Formula; Symmetry; System; Method; Remark; Energy of formation [eV]
Sc3Si5; P31m; neutral H interstitial, 24-atom cell, Sc-rich; r2SCAN meta-GGA; -; 0.26
VFe2Ni; P4/mmm, no. 123; neutral H interstitial (H_{i}), pure-element reservoirs, 32-atom supercell; MACE-MPA-0 (machine-learned potential); -; 0.03
LiCaGaF6; P312; neutral O interstitial, 27-atom cell, from the pure elements; DFT-LDA; doubtful: it includes the strain energy of another functional's geometry; 2.09
Pd5CuGa6; C2/m, no. 12; neutral Pd monovacancy (VPd) (site 2 of 3), pure-element reservoirs, 36-atom supercell; SevenNet-0 (machine-learned potential); doubtful: it relaxed to a cell whose proportions differ from the given one's by over 8%; 0.94